Computed values

bare Ru(0001), reaction CoCp(CO)2 → C7H4CoO2* + H* (by C-H scission; CoCp(CO)2 = dicarbonyl(cyclopentadienyl)cobalt) at a full inhibitor layer of butanethiol (bound by BuSH → C4H9S* + ½ H2; 5.7 per nm²), 1.57 nm² cell by r²SCAN+rVV10 (remark: not checked against measurements; a higher saddle may lie on the way; an unconfirmed saddle; the inhibitors move aside, over an unknown barrier) -> transition-state energy (relative to the separated reactants) 2.48 eV, activation barrier (from the adsorbed state) 2.88 eV, shift of the transition-state energy by the inhibitor (inhibited less uninhibited surface, each at its best site) 5.70 eV
a-SiO$_{2}$ (4.1 OH/nm²), reaction O-H* + RuO4 → O-RuO3(OH)* at a full inhibitor layer of 2,2,6,6-tetramethyl-3,5-heptanedione (enol) (bound by Hthd + OH* → C11H19O2* + H2O; 1.4 per nm²), 1.45 nm² cell by HSE06-D3(BJ)//r²SCAN+rVV10 (remark: not checked against measurements; one patch of a glass that a learned potential made; the reference layer relaxed to a lower form; the slab has a lower form) -> transition-state energy (relative to the separated reactants) 1.20 eV, activation barrier (from the adsorbed state) 1.67 eV, shift of the transition-state energy by the inhibitor (inhibited less uninhibited surface, each at its best site) 0.39 eV, reaction energy (from the separated reactants to the adsorbed products) 0.76 eV
hydrogenated amorphous silicon carbonitride (SiCN:H) with 39% H (modelled as Si36N22C28H54), reaction Si-N + H2 → Si-H + H-N of one molecule with one Si-N bond, at one 1.73 Å bond picked as typical, with the attacked Si bonded to 2 N and 2 C, and the leaving N to 1 H and 2 Si at angles of 121° and 123° to the bond by PBE0-D3(BJ) on r²SCAN+rVV10 geometries (remark: barely checked against measurements; the glass is a bond-switching model; probably about 0.2 eV too low, to judge by coupled cluster on molecules) -> transition-state energy (relative to the free gas and the empty glass) 2.15 eV, activation barrier (from the molecule's lowest state beside the bond) 2.23 eV
clean (100)-oriented TiN surface, reaction ZrCl4 → ZrCl3* + Cl* at a full inhibitor layer of butanethiol (bound by BuSH → C4H9S* + ½ H2; 5.6 per nm²), less one molecule per cell,, 1.78 nm² cell by optB88-vdW//r²SCAN+rVV10 (remark: not checked against measurements; an unconfirmed saddle; the inhibitors move aside, over an unknown barrier; the reference layer relaxed to a lower form) -> transition-state energy (relative to the separated reactants) 0.80 eV, shift of the transition-state energy by the inhibitor (inhibited less uninhibited surface, each at its best site) 2.95 eV
a-HfO$_{2}$ (6.7 OH/nm²), reaction [C5HF6O2]* + Hf(NMe2)4 → NMe2* + [C5HF6O2]Hf(NMe2)3* (Hf(NMe2)4 = tetrakis(dimethylamido)hafnium) at a full inhibitor layer of hexafluoroacetylacetone (enol) (bound by Hhfac + OH* → C5HO2F6* + H2O; 2.5 per nm²), 1.19 nm² cell by optB88-vdW//r²SCAN+rVV10 (remark: not checked against measurements; from a constrained structure, not a true saddle; one patch of a glass that a learned potential made) -> transition-state energy (relative to the separated reactants) 2.62 eV, activation barrier (from the adsorbed state) 3.53 eV
LaAlO$_{3}$ in non-crystalline form, reaction La-O + H2O → La-OH + H-O of one molecule with one La-O bond, lowest found in a search over such bonds by rev-vdW-DF2 on r²SCAN+rVV10 geometries (remark: barely checked against measurements; a learned potential made the glass; probably about 0.2 eV too low, to judge by coupled cluster on molecules; the search is unsure in glasses with a metal; the molecule may have easier ways to react; the attacked bond doesn't fully break) -> transition-state energy (relative to the free gas and the empty glass) -0.69 eV
amorphous Si$_{3}$N$_{4}$ film surface with NH$_{2}$ and NH site densities of 4.3 and 4.3 nm⁻², respectively, reaction N-H* + Ru(tmm)(CO)3 → N-Ru(CO)3(tmm·H)* (Ru(tmm)(CO)3 = tricarbonyl(trimethylenemethane)ruthenium) at a full inhibitor layer of butyltrihydroxysilane (bound by Si(nBu)(OH)3 + NH2* → SiC4H11O3* + NH3; 3.4 per nm²), 1.16 nm² cell by r²SCAN+rVV10 (remark: not checked against measurements; from a constrained structure, not a true saddle; its edge-sharing tetrahedra may be unusually reactive; one patch of a glass that a learned potential made; the slab has a lower form) -> transition-state energy (relative to the separated reactants) 3.78 eV, activation barrier (from the adsorbed state) 4.33 eV, shift of the transition-state energy by the inhibitor (inhibited less uninhibited surface, each at its best site) 3.41 eV
Si$_{2}$N$_{2}$O in non-crystalline form, reaction Si-O + HF → Si-F + H-O of one molecule with one Si-O bond, at one 1.61 Å bond picked as typical, with the attacked Si bonded to 3 O and 1 N, and the leaving O to 2 Si at an angle of 122° to the bond by rev-vdW-DF2 on r²SCAN+rVV10 geometries (remark: barely checked against measurements; a learned potential made the glass; other bonds change too; probably about 0.2 eV too low, to judge by coupled cluster on molecules; the highest of 2 saddles; the attacked bond doesn't fully break) -> transition-state energy (relative to the free gas and the empty glass) 1.36 eV, activation barrier (from the molecule's lowest state beside the bond) 1.65 eV